First-principles data

* (11-20)-oriented rhombohedral NaSn<sub>2</sub>As<sub>2</sub> surface in R-3m, 8.1 Å slab: DFT (r2SCAN) N(E) within ~0.2 eV of E<sub>F</sub> 0.516 states/eV per atom
* tetragonal lutetium nickel borocarbide (LuNi<sub>2</sub>B<sub>2</sub>C) in I4/mmm, (100) surface, 5.2 Å slab: DFT (PBE) ⟨d<sub>NN</sub>⟩ 1.827 Å, vertical distance between the film's topmost and bottommost nuclei 3.652 Å, minimum nearest-neighbour distance 1.448 Å
* orthorhombic zirconium pentatelluride (ZrTe<sub>5</sub>) in Cmcm: r2SCAN+D3(BJ) V/N 33.7 Å³ per atom
* TiNbCu4 in Amm2, (110) surface, 3.8 Å film: PET-OMAD-S (machine-learned potential) surface energy 2.00 J/m2
* (001)-oriented tetragonal Li<sub>4</sub>PH surface in I4<sub>1</sub>/a, 12.1 Å slab: HSE06@PBE calculated bandgap energy 2.06 eV
* (11-20)-oriented rhombohedral NaHFCl surface in R3m, 8.1 Å slab: PBE0@PBE calculated lowest direct bandgap 7.053 eV
* (100)-oriented tetragonal Cs<sub>5</sub>Sr<sub>2</sub>Sb<sub>3</sub> surface in I4/mmm, 8.8 Å slab: SevenNet-l3i5 (machine-learned potential) surface energy 0.12 J/m2
* (11-20)-oriented rhombohedral Sn<sub>5</sub>C<sub>4</sub>Ge surface in R3m, 7.5 Å slab: DFT (PBEsol) calculated bandgap energy 0.41 eV
* trigonal Bi<sub>2</sub>TeSe in P3m1: PET-MAD-S 1.6+D3(BJ) (machine-learned potential) stiffness matrix element C44 18.75 GPa
* (11-20)-oriented rhombohedral Zn<sub>2</sub>SSe surface in R3m, 5.8 Å slab: HSE06@PBE calculated bandgap energy 3.14 eV
* (100)-oriented orthorhombic GaAl surface in Aem2, 4.6 Å slab: DFT (PBEsol) (remark: doubtful: it includes the strain energy of another functional's geometry) surface energy 0.83 J/m2
* orthorhombic Cs<sub>3</sub>Rb<sub>2</sub>Ca<sub>2</sub>As<sub>3</sub> in Imm2: DFT (PBE) polycrystalline transverse sound velocity 1.647 km/s, θ<sub>D</sub> from the mean sound velocity 160.2 K